{"formula": "Na3ScF2Br4", "sg": "I4/mmm", "xc": "PBE", "remark": "doubtful", "mean electron effective mass [electron masses]": 2.81}
{"formula": "tetragonal Na₂Zn₂CSe", "sg": "P4mm", "case": "+2.4% strain along the [001] axis, no transverse cell relaxation", "xc": "RPBE+D3", "mean electron effective mass [electron masses]": 0.12}